Task: estimate the r²SCAN+rVV10 result for substitutional Rh on the Cd site (RhCd) in Mg3CdTe4 (No. 215) (ordered alloy).
Answer: shortest Rh–Te bond length, q = +1 2.62 Å, Rh off-site displacement, q = +1 0.02 Å, shortest Rh–Te bond length, q = 0 2.68 Å, Rh off-site displacement, q = 0 0.01 Å, shortest Rh–Te bond length, q = -1 2.68 Å and Rh off-site displacement, q = -1 0.27 Å